- Cl₆Cs₂Pb (Fm-3m): r²SCAN+rVV10 F_vib(50 K) 22 meV per atom, F_vib(100 K) 14 meV per atom, F_vib(200 K) -14 meV per atom, F_vib(298 K) -53 meV per atom, F_vib(600 K) -219 meV per atom, F_vib(1000 K) -497 meV per atom
- Cr₃La₂O₁₂ (Fddd): DFT (r2SCAN) F_vib(50 K) 73 meV per atom, F_vib(100 K) 70 meV per atom, F_vib(200 K) 57 meV per atom, F_vib(298 K) 37 meV per atom, F_vib(600 K) -59 meV per atom, F_vib(1000 K) -239 meV per atom
- AlB₂Fe₂ MAB phase: DFT (r2SCAN) F_vib(50 K) 77 meV per atom, F_vib(100 K) 77 meV per atom, F_vib(200 K) 71 meV per atom, F_vib(298 K) 59 meV per atom, F_vib(600 K) -12 meV per atom, F_vib(1000 K) -160 meV per atom
- O₇S₂Sr₂ (Cm): DFT (r2SCAN) F_vib(50 K) 81 meV per atom, F_vib(100 K) 78 meV per atom, F_vib(200 K) 67 meV per atom, F_vib(298 K) 48 meV per atom, F_vib(600 K) -43 meV per atom, F_vib(1000 K) -215 meV per atom
- CaNa₂O₉P₂V (Pnma): r²SCAN+U F_vib(50 K) 83 meV per atom, F_vib(100 K) 82 meV per atom, F_vib(200 K) 74 meV per atom, F_vib(298 K) 60 meV per atom, F_vib(600 K) -18 meV per atom, F_vib(1000 K) -174 meV per atom
- ordered BaI₁.₅Br₀.₅ (C2/m): r²SCAN+rVV10 F_vib(50 K) 11 meV per atom, F_vib(100 K) 0.0 meV per atom, F_vib(200 K) -37 meV per atom, F_vib(298 K) -87 meV per atom, F_vib(600 K) -284 meV per atom, F_vib(1000 K) -606 meV per atom
- CoCuO₄Pd (Imma): r²SCAN+U F_vib(50 K) 72 meV per atom, F_vib(100 K) 71 meV per atom, F_vib(200 K) 64 meV per atom, F_vib(298 K) 50 meV per atom, F_vib(600 K) -27 meV per atom, F_vib(1000 K) -184 meV per atom
- GaBF4 (Pnma): DFT (r2SCAN) F_vib(50 K) 69 meV per atom, F_vib(100 K) 63 meV per atom, F_vib(200 K) 44 meV per atom, F_vib(298 K) 17 meV per atom, F_vib(600 K) -101 meV per atom, F_vib(1000 K) -311 meV per atom